DFT results

With r2SCAN+rVV10//rev-vdW-DF2, we obtain for Si-terminated C49-TiSi2(021) (lattice parameters a < c < b) covered with atomic fluorine (lateral cell area: 1.36 nm²) (remark: not checked against measurements; the surface itself rearranges; lies above a mixture of thinner and denser layers in rev-vdW-DF2) an E_form per adsorbate (mean, 7.4 nm⁻², F2(g) reference) of -4.20 eV.
With optB88-vdW//rev-vdW-DF2, we obtain for an adlayer of NH on Ru(10-11) (0.93 nm² cell) (remark: the surface itself rearranges; a forced packing, past saturation) an average formation energy per adsorbed species at 16.2 per square nanometre, relative to NH3 and H2 in the gas phase of 0.37 eV.
With RPBE//rev-vdW-DF2, we obtain for an adlayer of MoCp on Mo(110) (lateral cell area: 1.12 nm²) (remark: not checked against measurements; lies above a mixture of thinner and denser layers in rev-vdW-DF2) an E_f per adsorbate at 1.8 nm⁻² (average, referenced to Mo(s), CH4(g) and H2(g)) of 5.96 eV.